Simulation summary

Task: estimate the r²SCAN result for Bi at the Cu(111)/TaN(0001) coincidence interface with N-terminated WC-type TaN (area per solute 0.66 nm², supercell with 4:3 surface cells, rotation angle 30°, in-plane strains in TaN of -0.6% and -0.6%) (remark: not checked against measurements; an idealized interface, with no sites tried inside the TaN; the fracture surfaces are metastable).
Answer: free-surface segregation energy from a substitutional site in bulk Cu (negative if bound) (solute on the Cu fracture surface) -2.78 eV

Task: estimate the RPBE//rev-vdW-DF2 result for CH2NH* ⟶ CHNH* + H* at the Si-terminated (011) facet of RhSi (MnP structure type, lattice constants b < a < c) (remark: not checked against measurements).
Answer: reaction energy (each species adsorbed separately) 0.11 eV

Q: What does r²SCAN give for a Ga atom (with a share of the trapped electrons; neighbours O at 1.86, 1.89 and 1.90 Å; nearest metal Ga at 2.51 Å; 1.67 Å from the defect) at an O vacancy (charge 0; the missing O was bonded to 1 In, 2 Ga and 1 Zn; nearest metals Ga at 1.7 Å, Ga at 1.7 Å, Zn at 1.8 Å, In at 2.7 Å and Ga at 3.2 Å) in amorphous In-Ga-Zn oxide (In:Ga:Zn = 1:3:6) (remark: such values missed their lab check; a learned potential made the glass)?
A: The quadrupole coupling C_Q of ⁷¹Ga is -10.4 MHz and the field-gradient asymmetry η is 0.62.

Task: estimate the r²SCAN result for Al-terminated θ-CuAl2(001) roughened by 0.5 monolayer of its own atoms on random lattice sites (configurational average (2 samples), supercell area A = 144 Å²) (remark: not checked against measurements).
Answer: fraction of reflected electrons that keep their in-plane wavevector 0.52 and fraction of electrons reflected into another band 0.40